Calculated properties

compound	symmetry	case	functional	remark	result
amorphous In-Ga-Zn oxide (In:Ga:Zn = 1:3:6)	-	Zn atom (bonded to 4 O at 1.85 to 2.13 Å), defect-free, quenched sample 3	r2SCAN meta-GGA	such values missed their lab check; a learned potential made the glass; the sign means little, as η is near 1	electric quadrupole interaction constant C_Q(⁶⁷Zn) 30.1 MHz; EFG asymmetry parameter η 0.99
gaseous BMe2I	-	name: iododimethylborane	binary-encounter-Bethe (BEB) theory on Hartree-Fock orbitals with an ωB97M-V threshold	not checked against measurements	peak electron-impact TICS 12.9 Å²; electron energy at the peak of the ionisation cross section 64 eV
titanium monosilicide (TiSi)	Pnma, No. 62	random distribution of titanium vacancies, 6.2 per 100 lattice sites, or 12% of the Ti sites	DFT (PBEsol)	-	mass density 4.05 g/cm^3; volume dilatation referred to a perfect lattice of as many sites (uncertain by no less than 0.5 percentage points) -1.3 %
ordered Hf0.5Zr0.5O2	Pc, No. 7	H_i–H_i center, an ordered alloy, in its lowest form at each charge	HSE06 hybrid DFT	not checked against measurements	hydrostatic strain-induced shift in formation energy for charge state q = 0 at ΔV/V = -1.5% 107 meV; hydrostatic strain-induced shift in formation energy for charge state q = 0 at ΔV/V = +1.5% -100 meV; formation energy at -2% (001) biaxial strain relative to the unstrained crystal, q = 0 233 meV; formation energy at +2% (001) biaxial strain relative to the unstrained crystal, q = 0 -231 meV; change in defect formation energy at -1% strain under uniaxial stress along [100], charge state 0 28 meV; change in defect formation energy at +1% strain under uniaxial stress along [100], charge state 0 -30 meV